First-principles data

## TiWCN (space group P3), neutral V_W (next to 3 C and 3 N), 36-atom simulation cell
hybrid DFT (HSE06) results
remark: doubtful: the cells may differ in a second way, such as a distortion that only some of them made, so their differences needn't come from the stated change
mean density of states in a window of roughly ±0.4 eV centred on E_F: 0.292 states/eV per atom

## CaScB4 (space group P6/mmm), Zr_Sc, 1 in every 4 substituted
rMS-RPBEl results
mean density of states in a window of roughly ±0.4 eV centred on E_F: 0.230 states/eV per atom

## Zr2RuGe2 (space group P4/mbm), neutral Ru_i, 30-atom simulation cell
r²SCAN+rVV10 results
mean density of states in a window of roughly ±0.4 eV centred on E_F: 0.413 states/eV per atom

## CaPd4Al6 (space group P-6m2), Ni_Pd (9-fold site), 1 in every 12 substituted
mBEEF results
mean density of states in a window of roughly ±0.4 eV centred on E_F: 0.337 states/eV per atom

## MnFePd2Ni4 (space group Pmm2), Ag substituting for Pd (next to 2 Fe, 2 Mn, 6 Ni and 2 Pd), 1 in 8
GAM results
mean density of states in a window of roughly ±0.4 eV centred on E_F: 0.739 states/eV per atom
spin polarization P close to the Fermi level: -56.43 %
total spin magnetic moment of the cell: 39.86 μB
maximum atom-resolved spin moment: 3.703 μB

## Ru2Ni (space group Cmcm), Au_Ni, 1 in every 12 substituted
DFT (r2SCAN) results
mean density of states in a window of roughly ±0.4 eV centred on E_F: 1.077 states/eV per atom

## MgPd4Sn2 (space group R-3m)
v2-sregTM results
mean density of states in a window of roughly ±0.4 eV centred on E_F: 0.472 states/eV per atom

## NbVW2 (space group F-43m), Mn substituting for V, 1 in 8
HISS results
mean density of states in a window of roughly ±0.4 eV centred on E_F: 0.647 states/eV per atom

## A15 Nb3Rh, Sn_Nb, 1 in every 24 substituted
DFT (PBEsol) results
mean density of states in a window of roughly ±0.4 eV centred on E_F: 0.868 states/eV per atom

## Zr3Ir2RhAl3 (space group P31m), neutral V_Ir, 27-atom simulation cell
DFT (r2SCAN) results
mean density of states in a window of roughly ±0.4 eV centred on E_F: 0.574 states/eV per atom

## Cr5B2P (space group Fmmm), Sb_Cr (9-fold site), 1 in every 20 substituted
rSCAN results
mean density of states in a window of roughly ±0.4 eV centred on E_F: 0.927 states/eV per atom

## barium monosilicide (space group Pnma)
DFT (LDA) results
mean density of states in a window of roughly ±0.4 eV centred on E_F: 0.471 states/eV per atom

## CaTi4O8 (space group R-3m), N_O (site 2 of 2), 12.5% N substitution
DFT (LDA) results
mean density of states in a window of roughly ±0.4 eV centred on E_F: 0.414 states/eV per atom

## MgLa2Al7 (space group P-4m2)
optB86b-vdW results
mean density of states in a window of roughly ±0.4 eV centred on E_F: 0.473 states/eV per atom

## NiCu3 (space group I4/mmm), neutral Cu_Ni, 32-atom simulation cell
vdW-DF2 results
mean density of states in a window of roughly ±0.4 eV centred on E_F: 0.477 states/eV per atom

## YRh4Ga2Al (space group R-3m), neutral Y vacancy, 32-atom cell
DFT (PBEsol) results
mean density of states in a window of roughly ±0.4 eV centred on E_F: 0.250 states/eV per atom

## iridium oxide (space group Pa-3)
SCAN+rVV10 results
mean density of states in a window of roughly ±0.4 eV centred on E_F: 0.608 states/eV per atom

## Sb10Se3 (space group R-3m), neutral V_Se (3-fold site), 52-atom simulation cell
vdW-DF-cx results
mean density of states in a window of roughly ±0.4 eV centred on E_F: 0.230 states/eV per atom

## CoPtNi3Al3 (space group Pm), neutral V_Al (site 2 of 3), 24-atom simulation cell
r²SCAN+rVV10 results
mean density of states in a window of roughly ±0.4 eV centred on E_F: 0.685 states/eV per atom

## LaPd3In2 (space group P6_3/mmc)
r²SCAN+SOC results
mean density of states in a window of roughly ±0.4 eV centred on E_F: 0.518 states/eV per atom

## PtCu6 (space group R-3m), neutral V_Cu (site 1 of 3), 28-atom simulation cell
hybrid DFT (HSE06) results
mean density of states in a window of roughly ±0.4 eV centred on E_F: 0.233 states/eV per atom

## MgYLuNi9 (space group R3m)
DFT (r2SCAN) results
mean density of states in a window of roughly ±0.4 eV centred on E_F: 0.826 states/eV per atom
spin polarization P close to the Fermi level: -40.45 %
shear modulus (VRH average): 69.51 GPa
VRH-averaged elastic modulus E: 180.9 GPa
elastic constant C11: 246.1 GPa
elastic constant C12: 113.5 GPa

## Zr2Nb2BiSb (space group Cmcm)
DFT (r2SCAN) results
mean density of states in a window of roughly ±0.4 eV centred on E_F: 0.512 states/eV per atom
shear modulus (VRH average): 36.91 GPa
VRH-averaged elastic modulus E: 100.7 GPa
enthalpy of mixing ΔH_mix from the I4/mmm end members ZrNbSb and ZrNbBi: 6.35 meV atom⁻¹
Hill-averaged Poisson ratio: 0.364
longitudinal sound velocity v_l (polycrystalline): 4.411 km s⁻¹

## CaY2Al9 (space group R-3m), W_Ca, 1 in every 4 substituted
DFT (r2SCAN) results
mean density of states in a window of roughly ±0.4 eV centred on E_F: 0.452 states/eV per atom